With r2SCAN+U, we obtain for TiCrSr2O6 (C2/m, no. 12) a d(log moment)/d(log volume) of 0.55 and an incompressibility K of 188 GPa.
Calculations on Sn2In5Mg4 (P2/m, no. 10) with r2SCAN yield an interband ε2 at 0.5 eV of 201, an interband ε2 at 0.75 eV of 108, an interband ε2 at 1 eV of 64, an interband ε2 at 1.25 eV of 44, an interband ε2 at 1.5 eV of 30 and an interband ε2 at 2 eV of 16.
With r2SCAN, we obtain for GaNi2Ca2 (Immm, no. 71) a wavelength at the reflectance minimum of 440 nm and a reflectivity at the dip of 45 %.
Calculations on AlTaZrC (P-6m2, no. 187) with r2SCAN yield an interband ε2 at 0.5 eV of 25, an interband ε2 at 0.75 eV of 29, an interband ε2 at 1 eV of 39, an interband ε2 at 1.25 eV of 31, an interband ε2 at 1.5 eV of 21 and an interband ε2 at 2 eV of 15.
Calculations on RhNiLaSbP (P4/nmm, no. 129) with r2SCAN yield a K0 of 125 GPa.
Calculations on Bi2RhSr (Immm, no. 71) with r2SCAN+rVV10 yield a ħω_p of 3.09 eV, a r.m.s. Fermi speed of 4.48 ×10⁵ m/s, a bulk resistivity × electron mean free path of 24.5 ×10⁻¹⁶ Ω m², a ħω_p,min of 2.72 eV, a Drude plasma energy (maximum over directions) of 3.61 eV and a resistivity–mean free path product along the best axis of 18.8 ×10⁻¹⁶ Ω m².
Calculations on MnTiO3 (R3c) with r2SCAN+U yield an electron mass m* in the basal (ab) plane of 4.0 m0 and an electron effective mass along the c axis of 2.7 m0.
Calculations on Al3Zr3Sc2 (Pm, no. 6) with r2SCAN yield a mean Bader charge on scandium atoms of 1.29 e, a mean Bader charge on zirconium atoms of 0.48 e and a mean Bader charge on aluminum atoms of -1.34 e.
With r2SCAN+U, we obtain for InCrTaO6 (P42nm) an elastic shear modulus of 77.0 GPa, an E-modulus of 207 GPa, a Poisson's ratio ν of 0.34, a ρ_calc of 7.25 g/cm^3, an incompressibility K of 216 GPa and an elastic anisotropy (universal index) of 2.1.
Calculations on Ga8Cu4Ca (I4/mmm, no. 139) with r2SCAN yield a copper 3d occupation number per atom of 9.7, an occupied Cu 3d band center relative to the Fermi level of -3.88 eV, a gallium 4s occupation number per atom of 1.2, an occupied Ga 4s band center relative to the Fermi level of -6.63 eV, a gallium 4p occupation number per atom of 2.3 and an occupied Ga 4p band center relative to the Fermi level of -4.31 eV.
Calculations on USm2K2Se6 (C2/m, no. 12) with r2SCAN+rVV10 (remark: 4f levels left out) yield a hull distance of 15 meV per atom, a ρ_calc of 5.15 g/cm^3, a total mag. moment w/o 4f contribution of 0.00 μB per formula unit and a SOC-corrected formation energy of -1.877 eV atom⁻¹.
With r2SCAN shifted to the HSE06 gap, we obtain for Pt2RbS3 (R-3m, no. 166) a refractive index perpendicular to the c axis at 589 nm of 3.38 and an index of refraction for c-polarized light (589 nm) of 2.52.
With r2SCAN+rVV10, we obtain for Sr4SbPO (I4mm, no. 107) an electron density-of-states effective mass of 0.34 m0, an effective DOS Nc (T = 300 K) of 5.1e+18 cm⁻³, a CB1–CB2 separation of 0.48 eV, a valence-band hole effective mass of 0.51 m0, a density of states effective mass of holes of 2.2 m0 and an effective density of states at the valence band edge at 300 K of 8.2e+19 cm⁻³.
Calculations on Sc6BBi2 (Fm-3m, no. 225) with r2SCAN yield a scandium 3d occupation number per atom of 1.9, an occupied Sc 3d band center relative to the Fermi level of -1.67 eV, a boron 2p occupation number per atom of 2.8, an occupied B 2p band center relative to the Fermi level of -2.01 eV, a bismuth 6s occupation number per atom of 1.7 and an occupied Bi 6s band center relative to the Fermi level of -11.77 eV.
Calculations on Sn4Cu4Nd3 (Immm, no. 71) with r2SCAN yield a ħω_p of 2.99 eV, a r.m.s. Fermi speed of 6.13 ×10⁵ m/s, a bulk resistivity × electron mean free path of 35.4 ×10⁻¹⁶ Ω m², a ħω_p,min of 2.44 eV, a Drude plasma energy (maximum over directions) of 3.66 eV and a resistivity–mean free path product along the best axis of 24.6 ×10⁻¹⁶ Ω m².
With r2SCAN, we obtain for AlTiHf2N (P4/mmm, no. 123) a formation enthalpy of -0.95 eV atom⁻¹.